Within r²SCAN+rVV10, MnPt2O6 (P-31m) is found to have a density of 8.927 g/cm3, a mean distance to the closest neighbouring atom of 1.957 Å, a cell length a of 5.274 Å, a c-axis lattice parameter of 4.178 Å and a mean interatomic distance between platinum and its 6 nearest neighbouring atoms of 2.023 Å.

Ga8Si3GeO4 (C2) was studied in r2SCAN meta-GGA, where its density equals 4.840 g/cm3, its mean distance to the closest neighbouring atom equals 2.149 Å, its cell length a equals 7.126 Å, its b-axis lattice constant equals 10.52 Å, its c-axis lattice parameter equals 7.129 Å and its conventional unit cell angle β equals 90.14 degrees.